DFT results

When RhSbSe (Pmn2_1, No. 31) is calculated with r2SCAN, the incompressibility is 119 GPa.

We ran r²SCAN+U on MgFeTi4O10 (magnesium iron titanium oxide) (Amm2, No. 38) and found that its incompressibility is 181 GPa.